At the r2SCAN meta-GGA level, interstitial N<sub>2</sub> in low-density a-InGaZnO<sub>4</sub> (4.75 g/cm³) (site next to a void, relaxing at q = 0 to an N<sub>2</sub> molecule with no N–metal bonds, Fermi level at the CBM, referenced to gas-phase N<sub>2</sub>) (remark: a learned potential made the glass; not checked against measurements; without dispersion; one site in one model) shows a formation energy (charge 0) of -0.17 eV.